According to r2SCAN meta-GGA, ThCr2Si2-type BaPd2As2 has an electronic DOS g(EF) of 0.424 per eV per atom.
According to r2SCAN+D4, Bi4Al3I13 (Cm) has a theoretical band gap of 1.57 eV.
According to r2SCAN meta-GGA, Rb2PdH2 (I4/mmm) has a mass per unit volume of 3.92 g/cm³, a decomposition energy (negative if stable) of -37 meV/atom and a cohesive energy of 2.34 eV atom⁻¹.
According to r2SCAN+rVV10, Na2TeI6 (P-31c) has a formation energy from the elements of -0.73 eV atom⁻¹.
According to r2SCAN meta-GGA, Na2UTe2O10 (C2/m) has a mass per unit volume of 5.55 g/cm³, a decomposition energy (negative if stable) of 28 meV/atom and a cohesive energy of 4.57 eV atom⁻¹.
According to DFT (PBE), BaH2B2O5 (Cm) has a mass per unit volume of 3.55 g/cm³, a decomposition energy (negative if stable) of 43 meV/atom and a cohesive energy of 5.63 eV atom⁻¹. Experiment gives BaH2B2O5 (phase not stated) a density of 3.3 g/cm³ (298 K).
According to r2SCAN meta-GGA, Mn3Ir (P6_3/mmc) has a formation energy from the elements of -0.34 eV atom⁻¹.
According to r2SCAN+U, WMoO3 (R3c) has a mean atomic volume of 12.0 Å3/atom.